zinc blende gallium phosphide (F-43m, cubic), Si–vacancy complex (Si_{Ga}–Vac_{Ga}), charge +1, spin 3/2, about Cs symmetry, nucleus: P with 3 Ga at 2.35 to 2.36 Å, with the most spin
functional: DD-PBE0 on HSE06 geometries
remark: the ground state is unsure; the isotropic part lacks core polarization
isotropic ³¹P hyperfine coupling a: 88.7 MHz
axial ³¹P hyperfine coupling b (A∥ = a + 2b): 67.3 MHz